Calculated properties

| Compound | Space group | Functional | Remark | Result | lab value |
|---|---|---|---|---|---|
| CdZnAsPS₆ | P1 | PET-OMat-S+D3(BJ) (machine-learned potential) | - | shear modulus (VRH average) 15.85 GPa; Young's modulus (Voigt–Reuss–Hill average) 40.25 GPa; maximum zone-centre phonon frequency ω_max of the modelled cell 543.9 cm-1; mixing enthalpy with respect to C2 CdZnP₂S₆ and C2 CdZnAs₂S₆ 3.303 meV atom⁻¹; Poisson's ratio (Hill) 0.269 | - |
| ordered In₀.₅Ga₀.₅S₀.₅Se₀.₅ | P6₃mc | MACE-MPA-0+D3(BJ) (machine-learned potential) | - | shear modulus (VRH average) 22.96 GPa; Young's modulus (Voigt–Reuss–Hill average) 57.17 GPa; C11 86.77 GPa; C12 28.62 GPa; C13 13.96 GPa; C33 59.64 GPa | - |
| Ca6Ag6SbAsP4 | P-6 | PET-MAD-S 1.6 (machine-learned potential) | - | shear modulus (VRH average) 38.73 GPa; Young's modulus (Voigt–Reuss–Hill average) 96.82 GPa; maximum zone-centre phonon frequency ω_max of the modelled cell 261.1 cm-1; mixing enthalpy with respect to P-62m Ca₃Ag₃AsP₂ and P-62m Ca₃Ag₃SbP₂ 3.841 meV atom⁻¹; Poisson's ratio (Hill) 0.250; polycrystalline longitudinal sound velocity 4.678 km s⁻¹ | - |
| CdAs₂ | I4₁22 | PBEsol | - | shear modulus (VRH average) 20.33 GPa; Young's modulus (Voigt–Reuss–Hill average) 52.99 GPa; C11 50.77 GPa; C12 38.41 GPa; C13 36.56 GPa; C33 90.80 GPa | - |
| spinel CdIn₂O₄ | - | PBEsol | - | shear modulus (VRH average) 41.96 GPa; Young's modulus (Voigt–Reuss–Hill average) 114.2 GPa; C11 171.1 GPa; C12 118.8 GPa; C44 57.67 GPa; Poisson's ratio (Hill) 0.360 | - |
| Mg3CdO4 | Pm-3m | MACE-MPA-0 (machine-learned potential) | - | shear modulus (VRH average) 78.44 GPa; Young's modulus (Voigt–Reuss–Hill average) 198.5 GPa; mixing enthalpy with respect to Fm-3m MgO and Fm-3m CdO 124.2 meV atom⁻¹; Poisson's ratio (Hill) 0.265; polycrystalline longitudinal sound velocity 7.211 km s⁻¹; transverse elastic wave velocity in the polycrystal 4.075 km s⁻¹ | - |
| CrNi2S4 | Fd-3m | SevenNet-l3i5 (machine-learned potential) | - | shear modulus (VRH average) 17.03 GPa; Young's modulus (Voigt–Reuss–Hill average) 47.77 GPa; C11 105.4 GPa; C12 69.98 GPa; C44 16.59 GPa; maximum zone-centre phonon frequency ω_max of the modelled cell 319.9 cm-1 | - |
| TiNbSi₄ | F222 | PET-MAD-S 1.6 (machine-learned potential) | - | shear modulus (VRH average) 125.8 GPa; Young's modulus (Voigt–Reuss–Hill average) 293.8 GPa; Poisson's ratio (Hill) 0.168; polycrystalline longitudinal sound velocity 7.994 km s⁻¹; transverse elastic wave velocity in the polycrystal 5.051 km s⁻¹; elastic Debye temperature θD 683.2 K | - |
| PtAg₃Cu₄ | R3m | EAM (force field) | - | shear modulus (VRH average) 36.48 GPa; Young's modulus (Voigt–Reuss–Hill average) 99.60 GPa; C11 190.1 GPa; C12 102.1 GPa; C13 83.44 GPa; C33 191.0 GPa | - |
| Ti₈Mn₄BeOs₃ | Pm-3m | PET-OMat-S (machine-learned potential) | - | shear modulus (VRH average) 75.51 GPa; Young's modulus (Voigt–Reuss–Hill average) 198.8 GPa; maximum zone-centre phonon frequency ω_max of the modelled cell 432.2 cm-1; mixing enthalpy with respect to Fm-3m Ti₂MnOs and Fm-3m Ti₂MnBe 10.26 meV atom⁻¹; Poisson's ratio (Hill) 0.316; polycrystalline longitudinal sound velocity 5.641 km s⁻¹ | - |
| Si₃GeSn₂ | P3m1 | GFN1-xTB (tight binding) | - | shear modulus (VRH average) 25.83 GPa; Young's modulus (Voigt–Reuss–Hill average) 68.53 GPa; C11 101.0 GPa; C12 48.14 GPa; C13 44.30 GPa; C33 117.7 GPa | - |
| ZnCdHg₁₀Te₁₂ | P1 | PET-OMAD-S (machine-learned potential) | - | shear modulus (VRH average) 13.19 GPa; Young's modulus (Voigt–Reuss–Hill average) 34.69 GPa; maximum zone-centre phonon frequency ω_max of the modelled cell 199.4 cm-1; mixing enthalpy with respect to P1 CdHg₅Te₆ and P1 ZnHg₅Te₆ 0.540 meV atom⁻¹; Poisson's ratio (Hill) 0.316; polycrystalline longitudinal sound velocity 2.373 km s⁻¹ | - |
| InGa4As3Sb2 | Imm2 | PBE | doubtful | shear modulus (VRH average) 30.97 GPa; Young's modulus (Voigt–Reuss–Hill average) 77.14 GPa; Poisson's ratio (Hill) 0.245; estimated Vickers hardness (empirical correlation) 4.676 GPa; polycrystalline longitudinal sound velocity 4.189 km s⁻¹; transverse elastic wave velocity in the polycrystal 2.433 km s⁻¹ | - |
| ordered Cd₀.₅Zn₀.₅S₀.₂₅Se₀.₇₅ | Pm | MACE-MPA-0 (machine-learned potential) | - | shear modulus (VRH average) 18.80 GPa; Young's modulus (Voigt–Reuss–Hill average) 50.05 GPa; maximum zone-centre phonon frequency ω_max of the modelled cell 269.5 cm-1; Poisson's ratio (Hill) 0.331; polycrystalline longitudinal sound velocity 3.861 km s⁻¹; transverse elastic wave velocity in the polycrystal 1.939 km s⁻¹ | - |
| InP | - | PBE | - | shear modulus (VRH average) 31.35 GPa; Young's modulus (Voigt–Reuss–Hill average) 80.04 GPa; C11 87.33 GPa; C12 45.98 GPa; C44 41.43 GPa; polycrystalline longitudinal sound velocity 4.710 km s⁻¹ | shear modulus = 33 GPa, Young's modulus = 89 GPa, C11 = 102 GPa (cubic, single crystal, 298 K), C12 = 56.1 GPa (298 K), C44 = 45.6 GPa (zincblende, 300 K), longitudinal speed of sound = 4.99 km/s |
| ordered Sb₂Se₁.₅Te₁.₅ | Pm | PET-OMAD-S+D3(BJ) (machine-learned potential) | - | shear modulus (VRH average) 15.66 GPa; Young's modulus (Voigt–Reuss–Hill average) 41.02 GPa; Poisson's ratio (Hill) 0.310 | - |